According to harmonic transition-state theory on r²SCAN+rVV10//rev-vdW-DF2, the reaction CFCCHC(CF2)O* → CF2CCHCCF* + O* on Al/Cu-terminated θ-CuAl2(101) (remark: the same calculation in rev-vdW-DF2 missed its lab check on barriers; the surface itself rearranges) has a log10 of the forward rate constant in s⁻¹ (200 °C) of 6.1, a log10 of the forward rate constant in s⁻¹ (300 °C) of 7.4 and a log10 of the forward rate constant in s⁻¹ (400 °C) of 8.3.
At the harmonic transition-state theory on RPBE//rev-vdW-DF2 level, the SiH2Cl2* → SiHCl2* + H* step on Si-terminated NiSi2(111) at a PF3 precoverage of 1.7 nm⁻² (1.15 nm² of surface per periodic cell) (remark: an adsorbed state may be short-lived; the reactant is unbound in this method, so this means little) shows a log10 of the forward rate constant in s⁻¹ (200 °C) of 6.6, a log10 of the forward rate constant in s⁻¹ (300 °C) of 7.6 and a log10 of the forward rate constant in s⁻¹ (400 °C) of 8.3.
At the harmonic transition-state theory on r²SCAN+rVV10//rev-vdW-DF2 level, the reaction CH3CH2I* → C2H5* + I* on Ir(111) precovered with 7.8 CO per nm² (1.03 nm² cell) (remark: the same calculation in rev-vdW-DF2 missed its lab check on clean surfaces' barriers; the layer rearranges into a higher form than its reference, and a lower one may exist; the barrier may be too high, as the path starts above the reactants' lowest state; further bonds break past the saddle) shows a log10 of the forward rate constant in s⁻¹ (200 °C) of 5.7, a log10 of the forward rate constant in s⁻¹ (300 °C) of 6.8, a log10 of the forward rate constant in s⁻¹ (400 °C) of 7.6 and a log10 of the backward rate constant in s⁻¹ (300 °C, per site at unit coverages) of -0.8.
According to harmonic transition-state theory on RPBE//rev-vdW-DF2, the reaction CHCHC* → C2H2* + C* on Al-terminated NiAl(100) has a log10 of the forward rate constant in s⁻¹ (200 °C) of 2.4, a log10 of the forward rate constant in s⁻¹ (300 °C) of 4.2, a log10 of the forward rate constant in s⁻¹ (400 °C) of 5.5 and a log10 of the backward rate constant in s⁻¹ (300 °C, per site at unit coverages) of -3.4.